Simulation summary

Crystal, Symmetry, System, Method, Remark, Result
Cs4Au2AsBi, Amm2, -, r²SCAN+D3(BJ), -, computed widest gap near the Fermi level 1.201 eV; computed gap between filled and empty levels 1.201 eV
ordered Fe3Al0.75Ga0.25, No. 44, -, PBEsol+DMFT, -, largest lasting moment of a d shell in the paramagnet 1.446 μB; largest instantaneous moment of a d shell 2.167 μB; mass enhancement of the quasiparticles 3.456
Ag1 In5 Y3, No. 157, -, v2-sregTM, -, density of states within about 0.4 eV of the Fermi level 0.450 states/eV per atom
Al2 B3 Ga3 P8, No. 16, "silicon substitutional on gallium (site 2 of 2), site fraction 1/6", r²SCAN, doubtful, substitution energy 1.3 eV
Ag1 Au2 Se4 V1, No. 111, -, AM05+U, -, hole mass (harmonic mean over directions) 0.413 m_e
Co4 Mn1 Pd1, No. 10, -, LDA+SOC, -, "density of states within about 0.2 eV of the Fermi level 1.199 states/eV per atom; largest spin moment on one atom 2.627 μB; largest orbital moment on one atom, in size 0.077 μB"
PtAu3, -, "(11-20) film, about 7 Å thick ({110} on the underlying cubic axes), with Ni for the outermost Au", HSE, -, density of states within about 0.2 eV of the Fermi level 0.304 states/eV per atom; spin polarisation near the Fermi level -2.10 %; largest spin moment on one atom 1.086 μB
Ag3 Cu2, No. 123, "cadmium substitutional on silver (next to 12 Ag), site fraction 1/24", r²SCAN, -, substitution energy -0.2 eV
YbAuIn2, Cmcm, "(001) surface, 3.8 Å film", MS-PBEl, 4f levels left out, computed band gap 0.0 eV
In1 La1 O1 Y2, No. 123, -, GGA-PBEsol, -, density of states within about 0.4 eV of the Fermi level 0.648 states/eV per atom
(0001) Cu3 Pt1 surface, No. 194, film 8.4 angstroms in thickness, r²SCAN, -, mean distance to the nearest neighbour 2.570 Å; distance between the film's outermost nuclei 6.339 Å; shortest distance between two atoms 2.555 Å
omega-phase Ti, -, "substitutional gallium dopant (11-fold site), site fraction 1/36", GGA-PBEsol, -, density of states within about 0.4 eV of the Fermi level 1.163 states/eV per atom
Sc1 Sn1 Y1, No. 129, -, r²SCAN, -, lattice constant a 4.418 Å; lattice constant c 8.155 Å
(100) Ag1 Mo5 surface, No. 10, film 8.0 angstroms in thickness, HSE, -, work function 4.0 eV
(11-20) Ce1 O6 Ti2 surface, No. 162, film 7.6 angstroms in thickness, r²SCAN+rVV10, -, electron affinity 5.3 eV
Ga1 Mg3, -, "(111)-cut slab, around 12 angstroms thick, outermost gallium swapped out for yttrium", SCAN+rVV10, -, density of states within about 0.2 eV of the Fermi level 0.660 states/eV per atom
S1 Ti1, No. 187, -, r²SCAN, -, density of states within about 0.4 eV of the Fermi level 0.271 states/eV per atom
Cu4 Y1, No. 139, -, LDA, -, density of states within about 0.2 eV of the Fermi level 0.430 states/eV per atom
La2FeZnO6, R-3, "neutral Fe-on-Zn antisite, 40-atom cell, from the pure elements", GGA-PBEsol, doubtful, formation energy 0.0 eV
Al1 In2 Mg1 Sr1, No. 119, -, N12, -, density of states within about 0.4 eV of the Fermi level 0.316 states/eV per atom
TaPt3Se6Te2, P3m1, "neutral Te-on-Pt antisite (site 3 of 3), 36-atom cell, from the pure elements", HSE06+D3(BJ), doubtful: it includes the strain energy of another functional's geometry, formation energy 1.7 eV
(10-10) Ag6 Ca1 Y2 surface, No. 191, film 14.0 angstroms in thickness, LDA, -, density of states within about 0.2 eV of the Fermi level 0.733 states/eV per atom
ScIn3Ga2N6, P3m1, "neutral N vacancy (site 3 of 6), 36-atom cell", HSE, -, computed widest gap near the Fermi level 1.703 eV; computed gap between filled and empty levels 0.000 eV; largest spin moment on one atom 0.072 μB
C4 Hf1 Nb1 Ta2, No. 25, "titanium substitutional on tantalum (site 2 of 2), site fraction 1/8", HSE, -, substitution energy -0.7 eV